We ran PET-OMat-S (machine-learned potential) on Ag2 Ge1 Mg1 S4 (P-42m, No. 111) and found that its bulk modulus B0 is 54 GPa.
We ran PBEsol on Al1 Ca1 La1 Pt1 (R3m, No. 160) and found that its bulk modulus B0 is 26 GPa.
When As1 In4 Sb3 (Pm-3m, No. 221) is calculated with PBEsol, the bulk modulus B0 is 60 GPa.
We ran MACE-MPA-0+D3(BJ) (machine-learned potential) on Bi1 O10 Sb3 Si2 (P1, No. 1) and found that its bulk modulus B0 is 71 GPa.
We ran PBEsol on P2 Ru2 Sc1 (I4/mmm, No. 139) and found that its bulk modulus B0 is 203 GPa.
We ran MACE-MPA-0 (machine-learned potential) on V1 W1 Zr2 (R-3m, No. 166) and found that its bulk modulus B0 is 126 GPa.
When B2 Co1 Ir2 Sc1 (Cccm, No. 66) is calculated with PBEsol, the bulk modulus B0 is 262 GPa.
When Al4P2AsSb (P3m1) is calculated with PET-OMat-S (machine-learned potential), the bulk modulus B0 is 66 GPa.